Simulation summary

α-cristobalite SiO$_2$(101) with OSiMe3 and OH coverages of 2.4 and 2.4 nm⁻², C atom (in a molecule with no bond to the surface; bonded to 3 H and O; C-O 1.41 Å) of intact adsorbed Hf(OMe)4, coverage 0.61 × 10¹⁴ cm⁻² / r2SCAN on r2SCAN+rVV10 geometries (remark: one of several forms of this termination) / ground-state Bader charge of C: 0.55 e / Bader charge on core-ionised C, counting the hole's positive charge: -0.53 e / increase in the adsorbate's Bader electron population with the core hole (an overestimate of the charge transfer): 0.07